Calculated properties

Q: What does GGA-PBEsol give for CoS2O7 (space group P-1)?
A: The mass density is 2.971 g/cm3, the mean NN distance is 1.529 angstrom, the cell length a is 4.847 angstrom, the length of lattice vector b is 6.955 angstrom, the lattice constant c is 8.186 angstrom and the mean Co-site bond distance (CN = 6) is 2.046 angstrom.

Task: estimate the r²SCAN result for tetragonal Mg3CoAu2 (space group P4/mmm, tetragonal).
Answer: mass density 9.086 g/cm3, mean NN distance 2.719 angstrom, cell length a 3.133 angstrom, lattice constant c 9.790 angstrom and mean Co-site bond distance (CN = 8) 2.630 angstrom

Q: What does r²SCAN give for cubic KLaHf2O6 (space group Fm-3m, cubic)?
A: The mass density is 7.622 g/cm3, the mean NN distance is 2.218 angstrom, the cell length a is 8.192 angstrom and the minimum distance from Hf to any other atom is 2.048 angstrom.

Q: What does r²SCAN give for tetragonal CdPd5Zn2 (space group I4/mmm, tetragonal)?
A: The mass density is 10.65 g/cm3, the mean NN distance is 2.698 angstrom, the cell length a is 6.270 angstrom, the lattice constant c is 6.150 angstrom and the mean Pd-site bond distance (CN = 14) is 2.877 angstrom.

Q: What does r²SCAN give for Co7Cu (space group Fm-3m)?
A: The mass density is 9.076 g/cm3, the mean NN distance is 2.488 angstrom, the cell length a is 7.037 angstrom and the mean Co-site bond distance (CN = 12) is 2.488 angstrom.

Task: estimate the r²SCAN result for hexagonal CaAgBi (space group P-6m2, hexagonal).
Answer: mass density 7.182 g/cm3, mean NN distance 2.984 angstrom, cell length a 4.812 angstrom, lattice constant c 12.35 angstrom and mean Bi-site bond distance (CN = 3) 2.805 angstrom

Task: estimate the rev-vdW-DF2 result for triclinic GaBrF (space group P-1, triclinic).
Answer: mass density 4.305 g/cm3, mean NN distance 2.100 angstrom, cell length a 3.707 angstrom, length of lattice vector b 4.901 angstrom, lattice constant c 7.765 angstrom and mean radius of the first coordination shell around the gallium site 1.889 angstrom

Q: What does r²SCAN give for FeCo4Zn5 (space group P4/mmm)?
A: The mass density is 8.416 g/cm3, the mean NN distance is 2.513 angstrom, the cell length a is 2.513 angstrom, the lattice constant c is 19.32 angstrom and the mean Zn-site bond distance (CN = 8) is 2.566 angstrom.

Task: estimate the r²SCAN result for monoclinic ordered Ba1.5Sr0.5MnO3 (space group C2, monoclinic).
Answer: mass density 5.862 g/cm3, mean NN distance 2.195 angstrom, cell length a 5.524 angstrom, length of lattice vector b 13.11 angstrom, lattice constant c 5.523 angstrom and conventional-cell β 92.59 deg

Task: estimate the r²SCAN+D3(BJ) result for triclinic C14H4I6N4 (space group P-1, triclinic).
Answer: mass density 3.143 g/cm3, mean NN distance 1.460 angstrom, cell length a 7.282 angstrom, lattice constant c 9.730 angstrom and mean radius of the first coordination shell around the iodine site 2.170 angstrom

Task: estimate the r²SCAN result for tetragonal Zr5Mn3 (space group P4/mmm, tetragonal).
Answer: mass density 7.219 g/cm3, mean NN distance 2.725 angstrom, cell length a 3.217 angstrom, lattice constant c 13.80 angstrom and mean radius of the first coordination shell around the zirconium site 3.067 angstrom

Q: What does r²SCAN give for triclinic In4Hf2PbO12 (space group P1, triclinic)?
A: The mass density is 8.489 g/cm3, the mean NN distance is 2.089 angstrom, the cell length a is 6.248 angstrom, the length of lattice vector b is 6.258 angstrom, the lattice constant c is 6.368 angstrom and the mean Pb-site bond distance (CN = 6) is 2.215 angstrom.

Task: estimate the r²SCAN+rVV10 result for monoclinic IrGeTe4 (space group P2/m, monoclinic).
Answer: mass density 8.421 g/cm3, mean NN distance 2.676 angstrom, cell length a 5.438 angstrom, length of lattice vector b 4.010 angstrom, lattice constant c 7.013 angstrom and conventional-cell β 91.45 deg

Task: estimate the r²SCAN+D3(BJ) result for rhombohedral LiNCO (space group R-3, rhombohedral).
Answer: mass density 1.608 g/cm3, mean NN distance 1.419 angstrom, cell length a 14.11 angstrom, lattice constant c 5.280 angstrom and mean Li-site bond distance (CN = 2) 2.099 angstrom

Task: estimate the GGA-PBEsol result for tetragonal Ni4Se (space group P-421c, tetragonal).
Answer: mass density 8.881 g/cm3, mean NN distance 2.273 angstrom, cell length a 4.734 angstrom, lattice constant c 5.236 angstrom and mean Ni-site bond distance (CN = 12) 2.597 angstrom

Q: What does r²SCAN give for tetragonal Ag4WO5 (space group I4/m, tetragonal)?
A: The mass density is 8.353 g/cm3, the mean NN distance is 2.074 angstrom, the cell length a is 8.508 angstrom, the lattice constant c is 3.819 angstrom and the mean W-site bond distance (CN = 6) is 1.923 angstrom.